DFT results

[r2SCAN] Y4NiTe (space group Pnma): field gradient Vzz (Ni) = 4.63 ×10²¹ V/m², field gradient's asymmetry (Ni) = 0.61, quadrupole coupling size (Ni) = 18.1 MHz, highest NQR line (Ni) = 9.62 MHz, field gradient Vzz (Te) = -12.0 ×10²¹ V/m², field gradient's asymmetry (Te) = 0.51